Simulation summary

## H at an O vacancy near the interface of SiO2 with the polar faces of 4H-SiC, depth 2.6 Å in a-SiO2 from interface 1, on Si-face 4H-SiC (0001)
r2SCAN results
remark: one site in one model; the passivant doesn't stay bonded at the defect; not checked against measurements
binding energy (positive if bound) relative to interstitial H 4.1 Å into the amorphous SiO2 (Fermi level at the VBM of 4H-SiC): 0.50 eV
binding energy (positive if bound) relative to interstitial H 4.1 Å into the amorphous SiO2 (Fermi level at mid-gap of 4H-SiC): 1.41 eV
binding energy (positive if bound) relative to interstitial H 4.1 Å into the amorphous SiO2 (Fermi level at the CBM of 4H-SiC): 1.77 eV